DFT-r2SCAN run on trigonal Ge6Si5Sn (#156), neutral V_{Ge} defect (site 2 of 6), 48-atom supercell (remark: doubtful: a label or description may not fit the structure that was computed) finished: mean outward NN displacement Δr around the defect = -0.613 Å
DFT-PBE run on tetragonal Al2AsSb (#115), In_{Al} defect, 1/16 substitution finished: substitution energy E_sub = 0.34 eV
DFT (LDA) run on (100) tetragonal Cl5Li2Lu surface (#87), 4.0 Å thin film finished: CBM depth below vacuum = 5.05 eV
DFT-PBE run on orthorhombic MgSiN2 (Pna21), (010) surface, 6.5 Å film finished: surface energy per unit area = 1.91 J m-2
DFT-PBE run on GaSb finished: atomic volume = 30.3 A^3/atom
DFT-r2SCAN run on Ti4VCN4 (R3m), O substituting for N (site 3 of 4), 25% O finished: density of states N(E) averaged over approximately EF ± 0.4 eV = 0.443 states/eV per atom, degree of spin polarisation around EF = 27.35 %, total spin magnetic moment of the cell = 1.917 μ_B, highest spin magnetic moment among all atomic sites = 1.984 μ_B
BLYP run on α-ZrSi (Pnma), (001) surface, 10.6 Å film finished: work function = 3.17 eV
DFT-r2SCAN run on BaH2 (Pnma), (001) surface, 7.8 Å film finished: VBM depth below vacuum = 3.86 eV